Within DFT-r2SCAN, lanthanum gallium oxide (LaGaO₃) (P4/mbm, tetragonal) is found to have a splitting of the top two valence bands of 0.13 eV.